[HSE06 on r2SCAN geometries] amorphous InGaZnO4, In atom (neighbours O at 2.16, 2.17, 2.18, 2.19, 2.21 and 2.21 Å; nearest metal Ga at 2.96 Å; 3.85 Å from the defect) at interstitial H (charge 0; as H on metal; nearest metals Zn at 1.8 Å, Zn at 2.3 Å, In at 3.2 Å, Ga at 3.2 Å and In at 3.3 Å) (remark: a learned potential made the glass; the structure isn't a minimum in HSE06; this method's Ga and In couplings were 30 to 70% too small in two measured radicals; the isotropic part lacks core polarization; this form is never the stable one in HSE06): ¹¹⁵In isotropic hyperfine coupling constant = -15.2 MHz, smallest-magnitude principal value of the ¹¹⁵In hyperfine tensor = -14.8 MHz, intermediate-magnitude principal value of the ¹¹⁵In hyperfine tensor = -15.3 MHz, principal value of A(¹¹⁵In) with the largest magnitude = -15.5 MHz